Simulation summary

Formula, Space group, Theory, Result
UCr4C4, I4/m, DFT (r2SCAN), largest spin moment within a sphere 1.46 μB
Sr2Cr2F10·H2O, #64, r2SCAN+U, largest spin moment within a sphere 2.40 μB; best other order less best altermagnet 0.0 meV per magnetic atom
AgZnRuF6, #163, DFT (r2SCAN), largest spin moment within a sphere 0.66 μB
NaTl3Pa2Te6, C2/m, r2SCAN+rVV10, largest spin moment within a sphere 1.04 μB
Pu2O2S, P-3m1, DFT (r2SCAN), largest spin moment within a sphere 4.30 μB
SrCo2As2, I4/mmm, DFT (r2SCAN), largest spin moment within a sphere 1.08 μB
Cs2Gd6N2Te7, #12, r2SCAN+rVV10, largest spin moment within a sphere 6.91 μB
VMo2Cr6, #12, DFT (r2SCAN), largest spin moment within a sphere 2.35 μB